Calculated properties

atomic Al adsorbed on Al-terminated D023-ZrAl3(110) by rev-vdW-DF2 (remark: this method missed its lab check) => E_f vs. bulk Al 0.01 eV
HfH(cyclo[CCHCHCHCH])(NH) adsorbed on Hf/N-terminated HfN(100) by RPBE//rev-vdW-DF2 (remark: the same calculation in rev-vdW-DF2 missed its lab check) => ΔE_form (ref. Hf(s), CH4(g), NH3(g), H2(g)) 3.89 eV
OOH adsorbed on the (0001) surface of ruthenium precovered with 1.3 hfac per nm², 1.59 nm² cell, hfac: hexafluoroacetylacetonate by rev-vdW-DF2 (remark: this method missed its lab check on clean surfaces) => ΔE_f [H2O(g)/H2(g) reference] 2.50 eV
interstitial H in amorphous In-Ge oxide (In:Ge = 5:1), mean over sites, Fermi level at the conduction band minimum, against ½H2 by DD-PBE0 (remark: a learned potential made the glass; not checked against measurements) => E_f (q = +1) -0.83 eV, defect formation energy ΔE_f(q = -1) with q = -1 limited to hydride geometries 1.11 eV
AlH(acac)/Pt(111), acac: acetylacetonate by rev-vdW-DF2 (remark: this method missed its lab check; a pose with a barely broken bond is lower; some starts fell apart, so it may be short-lived) => ΔE_form (ref. Al(s), CH4(g), H2O(g), H2(g)) 1.60 eV
interstitial O near the interface of amorphous HfO2 on amorphous In2O3, 6.8 Å into the amorphous In2O3 from interface 1, bonded to 1 In + 2 O at charge +2, bonded to 4 In at charge -2, Fermi level at the VBM of amorphous In2O3, against O2 molecules by r²SCAN (remark: one site in one model; its depth differs with its charge; not checked against measurements) => E_f (q = +2) -0.63 eV
Ir(Me-amd) adsorbed on Si-terminated IrSi(011) (axes b < a < c) precovered with 15.3 Si per nm², 1.57 nm² cell, Me-amd: N,N'-dimethylacetamidinate by r2SCAN+rVV10//rev-vdW-DF2 (remark: the same calculation in rev-vdW-DF2 missed its lab check on clean surfaces; the surface itself rearranges; the layer rearranges into a higher form than its reference, and a lower one may exist; the layer is metastable) => ΔE_form (ref. Ir(s), CH4(g), NH3(g), H2(g)) 1.95 eV, adsorption energy penalty vs. the clean surface (positive = weaker binding) -1.72 eV
CH2CH2OH adsorbed on Mo(110) precovered with 10.7 CO per nm², 1.12 nm² cell by RPBE//rev-vdW-DF2 (remark: the same calculation in rev-vdW-DF2 missed its lab check on clean surfaces) => formation energy taking CH4(g), H2O(g) and H2(g) as reference states 4.16 eV, adsorption energy penalty vs. the clean surface (positive = weaker binding) 1.97 eV
surface-bound Rh(c-CCH2CH2CHCHCH2CH2CH) on Rh (100) by optB88-vdW//rev-vdW-DF2 (remark: the same calculation in rev-vdW-DF2 missed its lab check) => formation energy E_f with respect to solid rhodium and gaseous CH4 and H2 6.66 eV
Al(C2H5)F/NiAl(100) (Al-terminated) by optB88-vdW//rev-vdW-DF2 (remark: the same calculation in rev-vdW-DF2 missed its lab check) => ΔE_form (ref. Al(s), CH4(g), HF(g), H2(g)) -1.84 eV
atomic hydrogen adsorbed on the Ir(111) surface at a cyclopentadienyl precoverage of 1.9 nm⁻², periodic surface cell of 1.61 square nanometres by r2SCAN+rVV10//rev-vdW-DF2 (remark: the same calculation in rev-vdW-DF2 missed its lab check on clean surfaces; the layer has a lower arrangement that the search missed) => formation energy E_f with respect to gaseous H2 -0.64 eV
interstitial H near the interface of SiO2 on Si0.75Ge0.25(001) strained to Si, 0.9 Å into the amorphous SiO2 from interface 2, bonded to 1 O at charge +1, bonded to 1 Si at charge -1, Fermi level at the VBM of Si0.75Ge0.25, against H2 molecules by HISS (remark: one site in one model; not checked against measurements) => E_f (q = +1) 0.63 eV
substitutional Ga on an Hf site near the amorphous HfO2/amorphous InGa3Zn2O8 interface, 6.1 Å into the amorphous HfO2 from interface 1, at a site bonded to 7 O, Fermi level at the VBM of amorphous InGa3Zn2O8, against α-Ga and hcp Hf by HISS (remark: one site in one model; includes a wider rearrangement of the stack; a hybrid's energy for a metal is a doubtful reference; not checked against measurements) => E_f (q = +2) 3.40 eV, E_f (q = +1) 5.31 eV
Al(CH3CH(CH2)CH3)(Me-amd) adsorbed on Al/Cu-terminated η2-CuAl(001) (axes b < c < a), Me-amd: N,N'-dimethylacetamidinate by RPBE//rev-vdW-DF2 (remark: the same calculation in rev-vdW-DF2 missed its lab check) => ΔE_form (ref. Al(s), CH4(g), NH3(g), H2(g)) 7.10 eV
H interstitial in an amorphous In-Si mixed oxide (In:Si = 5:1 by moles of metal), mean over sites, Fermi level at the conduction band minimum, against ½H2 by r²SCAN (remark: a learned potential made the glass; not checked against measurements) => E_f (q = +1) -1.11 eV, defect formation energy ΔE_f(q = -1) with q = -1 limited to hydride geometries 1.33 eV
Al vacancy near the interface of pseudomorphic Al0.25Ga0.75N on GaN(0001), 6.1 Å into the Al0.25Ga0.75N from interface 2, the N face, (000-1), of GaN against Al0.25Ga0.75N, at a site bonded to 4 N, Fermi level at the VBM of GaN, against fcc Al by HSE (remark: one site in one model; a hybrid's energy for a metal is a doubtful reference; not checked against measurements) => E_f (q = 0) 9.72 eV, E_f (q = -1) 11.07 eV, E_f (q = -2) 12.82 eV